InGaZnO4 in the amorphous phase, O atom (bonded to 2 In, 1 Ga and 1 Zn; 2.49 Å from the defect) at an O vacancy holding two H (charge 0; as two H on metals; the missing O was bonded to 2 In, 1 Ga and 1 Zn; nearest metals Ga at 2.1 Å, In at 2.2 Å, Zn at 2.3 Å, In at 2.5 Å and Zn at 3.2 Å) by LAK on r2SCAN geometries (remark: such values missed their lab check; a learned potential made the glass) → C_Q(¹⁷O) -2.38 MHz